Calculated properties

Crystal  Space group  Theory  Remark  Energy of mixing from PbBiFeTiO6 and PbBiFeZrO6 in the Imm2 structure [meV/atom]
monoclinic TiZrFe2Bi2Pb2O12  #5  HSEsol  not the ground state; doubtful: it includes the strain energy of another functional's geometry  -1.442